rev-vdW-DF2 run on CHC(O)O adsorbed on the Pt(111) surface finished: shortest C-Pt distance (adsorbate C, surface Pt) = 2.06 Å, shortest O-Pt distance (adsorbate O, surface Pt) = 2.03 Å, r(C–H) within the adsorbate = 1.10 Å, carbon–carbon bond length in the adsorbate = 1.51 Å, length of the longest C-O bond within the adsorbed species = 1.32 Å